DFT results

Co2CrVTa2 (space group #12)
functional: r²SCAN
mean distance from the Cr site to its 6 nearest neighbours: 2.405 Å